DFT results

r2SCAN gives the (101) facet of Ba₂₄CrSn₇O₄₀ (I4̄) a surface energy of 0.76 J/m².

r2SCAN predicts that the (112) surface of Pr3Re2O9 (P-1) has a surface energy of 1.17 J/m².

PBEsol gives the (010) surface of Th5AsSe4 (Immm) a surface energy of 0.80 J/m².

r2SCAN+U gives the (010) facet of NiO(OH) (Cm) a surface energy of 1.38 J/m².